First-principles data

Crystal  Symmetry  Functional  Calculated E_gap [eV]
monoclinic C₆H₂₀N₃O₈P  P2₁  HSE06  6.11
monoclinic InS₂BrO₈  C2/m  HSE06  3.96
triclinic CuC₆O₄N₈H₄  P-1  HSE06  3.93
PdRe2O8  P-3  HSE06  2.80